1. monoclinic HfO2 (space group P21/c), Br on O's site, on the O site with 3 Hf neighbours at a mean 2.08 Å, net spin 1 μB at charge +2 and 0 μB at charge +1: HISS (remark: it has rearranged away from the named sites; one charge is never the lowest (negative U); the host also self-traps holes; such barriers missed their lab check, and real ones can be far lower) classical activation energy for hole capture at charge +1, from the CC diagram 0.01 eV, Marcus activation energy for hole capture by the defect in charge state +1 0.02 eV